Computed values

At the DFT-PBEsol level, Mg-site Li in MgO (defect charge of -1) shows a distance from Li to O (the 6 nearest O) of 2.16 Å and a stretching force constant between Li and O (the 6 nearest O) of -0.6 eV/Å².